First-principles data

V$_{6}$WGe [Pm$\bar{3}$], molybdenum-on-tungsten substitution, 1 of 4 replaced; r2SCAN+rVV10; energy of substitution: -0.02 eV
AgSnSb [P3m1]; rVV10; theoretical band gap: 0.00 eV
CrHfCN [P4/mmm], phosphorus-on-carbon substitution, 1 of 8 replaced; DFT-PBEsol; unit-cell parameter a: 3.190 Å; lattice parameter c: 4.295 Å; mean distance between the dopant and its 6 nearest neighbours: 2.354 Å; atomic volume change ΔΩ/Ω$_{0}$: 3.648 %
Cu$_{5}$Al$_{2}$Si [I4/mmm]; DFT-PBEsol; D(E) averaged from about 0.2 eV below to about 0.2 eV above E$_{F}$: 0.282 states/eV per atom
LaAgCu [C2/m], (001) facet, 11.5 Å thick film; hybrid DFT (HSE06) (remark: doubtful: it includes the strain energy of another functional's geometry); specific surface energy: 0.89 J m⁻²
MgCuAs [P3m1], neutral Cu vacancy (7-fold site), 54-atom cell, from the pure elements; DFT (r2SCAN); formation energy: -0.66 eV
PtAg$_{3}$ [Pm$\bar{3}$m]; vdW-DF2 (remark: doubtful); D(E) averaged from about 0.4 eV below to about 0.4 eV above E$_{F}$: 0.274 states/eV per atom
K$_{3}$InCl$_{6}$ [R$\bar{3}$], neutral copper interstitial defect, 30-atom host supercell; r2SCAN+rVV10; net spin magnetic moment per cell: 1 μ_B; maximum local spin moment: 0.293 μ_B
Rh3Pd [P4/mmm]; hybrid DFT (HSE06); D(E) averaged from about 0.4 eV below to about 0.4 eV above E$_{F}$: 1.040 states/eV per atom
GaAlPAs [P3m1]; evGW0@r2SCAN; theoretical width of the largest electronic gap close to E$_{F}$: 1.982 eV; theoretical gap between the highest occupied and lowest unoccupied levels: 1.982 eV
In3GaAl4As8 [Pm], neutral As vacancy (site 8 of 8), 32-atom cell, from the pure elements; PET-OMat-S (machine-learned potential); formation energy: 2.53 eV
Pb2RuBiO6, (001) film, about 8 Å thick (on the ordered crystal's own axes), with Sn for the outermost Pb; hybrid DFT (HSE06); ionisation energy: 5.81 eV
Ca$_{2}$LaAlN [P4/mmm], neutral vacancy on the aluminum sublattice, 30-atom simulation cell, with respect to the elemental phases; PET-OMat-S (machine-learned potential); formation energy: 0.84 eV
Hf$_{2}$Sn$_{2}$S$_{5}$Se$_{3}$ [Pm], antimony-on-sulfur substitution (site 2 of 5), 1 of 10 replaced; DFT-PBEsol (remark: doubtful); net spin magnetic moment per cell: 0.293 μ_B; maximum local spin moment: 0.133 μ_B
Ti$_{3}$WRu$_{4}$ [R$\bar{3}$m], neutral vacancy on the ruthenium sublattice (next to 7 Ti and 1 W), 32-atom simulation cell, with respect to the elemental phases; r2SCAN+SOC (remark: doubtful: it includes the strain energy of another functional's geometry); formation energy: 1.75 eV
HgZn$_{2}$S$_{2}$Se [P3m1], silver-on-mercury substitution, 1 of 4 replaced; hybrid DFT (HSE06); theoretical width of the largest electronic gap close to E$_{F}$: 1.580 eV; theoretical gap between the highest occupied and lowest unoccupied levels: 0.000 eV
GaAl2P2As [I-4m2], Pb substituting for Al, 25% Pb; DFT (r2SCAN); unit-cell parameter a: 3.994 Å; lattice parameter c: 17.07 Å; mean distance between the dopant and its 4 nearest neighbours: 2.720 Å; atomic volume change ΔΩ/Ω$_{0}$: 6.915 %
Ti$_{4}$SnTe$_{8}$ [R$\bar{3}$m], neutral vacancy on the titanium sublattice (site 2 of 2), 26-atom host supercell; DFT (r2SCAN); theoretical gap between the highest occupied and lowest unoccupied levels: 0.000 eV
Y4Co2NiGa [Pmm2]; WC; D(E) averaged from about 0.4 eV below to about 0.4 eV above E$_{F}$: 0.918 states/eV per atom
FrGaS$_{2}$ [C2/c], (100) facet, 10.3 Å thick film; hybrid DFT (HSE06); ionisation energy: 5.64 eV
CoPt$_{2}$Al$_{4}$ [R$\bar{3}$m], (0001) facet, 13.5 Å thick film; PET-OMat-S (machine-learned potential); specific surface energy: 1.25 J m⁻²
Mn$_{3}$Ir$_{3}$Co$_{3}$PbSi$_{2}$ [Imm2]; DFT-PBEsol; speed of sound (longitudinal, polycrystalline): 4.990 km s⁻¹; shear sound speed (polycrystalline): 2.402 km s⁻¹; Θ$_{D}$ (elastic): 342.9 K
Heusler Co2MnGa [Fm-3m], Cu substituting for Mn, 1 in 8; DFT-PBEsol; unit-cell parameter a: 5.637 Å; mean distance between the dopant and its 8 nearest neighbours: 2.436 Å; atomic volume change ΔΩ/Ω$_{0}$: 0.176 %
LaNi$_{2}$SnP [P4/nmm], (100) facet, 6.4 Å thick film; DFT (r2SCAN); D(E) averaged from about 0.2 eV below to about 0.2 eV above E$_{F}$: 0.567 states/eV per atom
HfNb$_{2}$WN$_{4}$ [P$\bar{6}$m2]; DFT-PBEsol; cell volume per atom: 10.5 Å3/atom
tetragonal pentamolybdenum trisilicide; DFT (r2SCAN); D(E) averaged from about 0.4 eV below to about 0.4 eV above E$_{F}$: 0.609 states/eV per atom
Rb$_{2}$TlBr$_{3}$ [Immm], (100) facet, 9.5 Å thick film; TM (remark: doubtful: it includes the strain energy of another functional's geometry); specific surface energy: 0.22 J m⁻²
B$_{3}$N$_{2}$As [P3m1], neutral boron-on-arsenic antisite defect (site 2 of 2), 48-atom simulation cell, with respect to the elemental phases; r2SCAN+rVV10 (remark: doubtful); formation energy: -3.48 eV
Na$_{4}$GaI$_{5}$ [C2/m], (100) facet, 6.6 Å thick film; DFT (r2SCAN); ionisation energy: 5.15 eV
Ba$_{2}$V$_{3}$O$_{9}$ [P2$_{1}$]; hybrid DFT (HSE06); theoretical width of the largest electronic gap close to E$_{F}$: 2.888 eV; theoretical gap between the highest occupied and lowest unoccupied levels: 2.888 eV; maximum local spin moment: 0.781 μ_B
MnFe$_{2}$Ni$_{4}$Ga [Amm2]; hybrid DFT (HSE06) (remark: doubtful: it includes the strain energy of another functional's geometry); ΔE$_{f}$: -0.18 eV per atom
Mg$_{3}$ScRu$_{2}$Ir$_{2}$Zn$_{4}$ [Cm]; PET-OMat-S (machine-learned potential); shear sound speed (polycrystalline): 2.295 km s⁻¹; Θ$_{D}$ (elastic): 308.3 K